DFT results

formula	symmetry	method	bulk modulus [GPa]
N1 Ta1 W1	P4/nmm, tetragonal	HSE06	352